- tetragonal NbIr5Ga4 [No. 123], (110) surface plane, thickness t = 8.3 Å: SevenNet-l3i5 (machine-learned potential) surface energy γ 1.58 J/m²
- orthorhombic Ga5PSb4 [No. 44], (100) surface plane, thickness t = 8.5 Å: PBEsol surface energy γ 0.58 J/m²
- CuBiO2 [C2/m], (010) surface, 3.6 Å film: r²SCAN surface energy γ 0.29 J/m²
- tetragonal HgCd2 [No. 139], (001) surface plane, thickness t = 13.0 Å: CHGNet 0.3.0 (machine-learned potential) surface energy γ 0.16 J/m²
- orthorhombic HfIrGe [No. 62], (100) surface plane, thickness t = 12.9 Å: HSEsol (remark: doubtful: it includes the strain energy of another functional's geometry) surface energy γ 2.24 J/m²
- trigonal Sr2RhGa6 [No. 164], (10-10) surface plane, thickness t = 20.8 Å: r²SCAN (remark: doubtful: it includes the strain energy of another functional's geometry) surface energy γ 0.54 J/m²
- Sc3BiTe2 [I4/mmm], (110) surface, 5.8 Å film: r2SCAN+D3(BJ)-ATM surface energy γ 0.45 J/m²
- Ti4BiN2S [P-6m2], (11-20) surface, 8.0 Å film: PET-OMAD-S (machine-learned potential) surface energy γ 1.50 J/m²